DFT (r2SCAN) predicts that In3Al2AsSb4 (R3m) (at a pressure of 4.5 GPa) has a lowest optical phonon at the zone centre (negative if imaginary) of 23.22 cm⁻¹.
SOGGA11 predicts that BaTiP2O8 (P-3m1) has a lowest optical phonon at the zone centre (negative if imaginary) of -57.52 cm⁻¹, a mean electronic relative permittivity of 3.295, a long-wavelength refractive index (mean over directions) of 1.815 and a birefringence (extraordinary less ordinary index) of -0.137.
MACE-MPA-0 (machine-learned potential) gives Pt2Cu2AsPS4 (Cm) (at 4 GPa) a lowest optical phonon at the zone centre (negative if imaginary) of 78.41 cm⁻¹.
r2SCAN+D3(BJ) predicts that AsCl2Br (P1) (at a pressure of 8 GPa) has a lowest optical phonon at the zone centre (negative if imaginary) of 78.62 cm⁻¹.
DFT (r2SCAN) gives Sr2Cu (Pnnm) a lowest optical phonon at the zone centre (negative if imaginary) of 35.98 cm⁻¹.
hybrid DFT (HSE06) predicts that alpha-NbPd3 (-1.5% equibiaxial strain in (110)) has a lowest optical phonon at the zone centre (negative if imaginary) of 142.2 cm⁻¹.
DFT (r2SCAN) gives KLiSnS2 (C2/m) a lowest optical phonon at the zone centre (negative if imaginary) of 34.41 cm⁻¹.
DFT (r2SCAN) gives MgAg2SiS4 (I-42m) (fixed MgAg2GeS4 cell) a lowest optical phonon at the zone centre (negative if imaginary) of 51.13 cm⁻¹, a mean electronic relative permittivity of 5.216 and a long-wavelength refractive index (mean over directions) of 2.284.
MACE-MPA-0 (machine-learned potential) predicts that ZrNb2Mn (Immm) has a lowest optical phonon at the zone centre (negative if imaginary) of 110.7 cm⁻¹.
BLYP predicts that LiZrRhPb (F-43m) has a lowest optical phonon at the zone centre (negative if imaginary) of 129.7 cm⁻¹, a mean electronic relative permittivity of 22.28, a long-wavelength refractive index (mean over directions) of 4.720 and a birefringence (extraordinary less ordinary index) of 0.000.
DFT (r2SCAN) gives TiCoSi (P-62m) a lowest optical phonon at the zone centre (negative if imaginary) of 101.2 cm⁻¹.
MACE-MPA-0 (machine-learned potential) predicts that Ba3Tl2O6 (I4/mmm) has a lowest optical phonon at the zone centre (negative if imaginary) of -57.48 cm⁻¹.
PET-OMat-S (machine-learned potential) gives ZrNbSi2Sb2 (P4mm) a lowest optical phonon at the zone centre (negative if imaginary) of 101.4 cm⁻¹.
MACE-MPA-0 (machine-learned potential) gives L12 FePd3 (Pm-3m) (at 10 GPa) a lowest optical phonon at the zone centre (negative if imaginary) of 148.9 cm⁻¹.
DFT (r2SCAN) gives Sn4Se5 (I4/m) (fixed Sn4S5 cell) a lowest optical phonon at the zone centre (negative if imaginary) of 41.29 cm⁻¹.
hybrid DFT (HSE06) gives AgSn2 (Fm-3m) (-1.6% biaxial strain in the (111) plane) a lowest optical phonon at the zone centre (negative if imaginary) of 76.91 cm⁻¹.